At the r²SCAN with HSE06 band edges level, Al on Ge's site in Ag4HgGe2S7 (Cc) (site 4a at 0.35 0.33 0.78, in the growth that favours it most) shows a defect formation energy ΔHD,q (q = +1, EF = EV) of 1.01 eV, a defect formation energy ΔHD,q (q = 0, EF = EV) of 1.02 eV and a defect formation energy ΔHD,q (q = -1, EF = EV) of 1.11 eV.

At the hybrid DFT (HSE06) level, H_i in silver tantalate (AgTaO3) (R-3c) shows a donor level (+/0) above Ev of 3.37 eV and a donor level (+/0) below Ec of 0.00 eV.

According to r²SCAN with HSE06 band edges, Rb_i in monoclinic rubidium tantalate (C2/m) (remark: further charges may be stable) has a number of singly occupied orbitals in the +1 charge state of 0.00 and a number of singly occupied orbitals in the 0 charge state of 1.

According to r²SCAN+rVV10 with HSE06 band edges, V_Pb in beta-lead(II) oxide (in the growth that favours it most) has an E_form (EF at midgap) of 1.59 eV.